Computed values

When HgMg₃Te₄ in P-43m is calculated with PET-OMat-S (machine-learned potential), the energy of mixing from MgTe and HgTe in the F-43m structure is 6.176 meV/atom.